Computed values

With r2SCAN, we obtain for tetragonal BaY2Ag3 [P4/mmm] a mean net atomic charge of Ba from Bader analysis of 1.06 e, a mean net atomic charge of Y from Bader analysis of 1.60 e and a mean net atomic charge of Ag from Bader analysis of -1.42 e.
Calculations on hexagonal YMn6Sn6 (Y166) [P6/mmm] with r2SCAN yield an Y spin moment magnitude (with SOC) of 0.25 μB, a Mn spin moment magnitude (with SOC) of 3.71 μB and a net spin magnetic moment including spin–orbit interaction of 20.54 μB per formula unit.
With r2SCAN+rVV10, we obtain for rhombohedral K3La3TiS8 [R-3m] a mean net atomic charge of K from Bader analysis of 0.81 e, a mean net atomic charge of La from Bader analysis of 1.91 e, a mean net atomic charge of Ti from Bader analysis of 1.93 e and a mean net atomic charge of S from Bader analysis of -1.26 e.
With r2SCAN+U, we obtain for orthorhombic EuMnO3 (europium manganite) [Pnma] a formation energy per atom of -2.73 eV per atom.